Computed values

With PBEsol+D3(BJ), we obtain for a (010)-oriented GaAl2As3 surface [Cmc21] (10.4 Å film) a VBM depth below vacuum of 5.2 eV.